Calculated properties

According to r²SCAN+rVV10 with HSE06 band edges, P42/mnm TaO2(110) on P63mc AlN(11-20) (remark: this method failed a lab check: a barrier's change between two metals on one substrate) has a φ_Bn of 2.25 eV and a φ_Bp of 3.40 eV.

At the r²SCAN+rVV10 with dielectric-dependent hybrid r²SCAN band edges level, the tetragonal CuGaSe2(110)/cubic GaAs(110) interface (remark: this method missed its lab check) shows a band offset CBM(CuGaSe2) − CBM(GaAs) of -0.18 eV.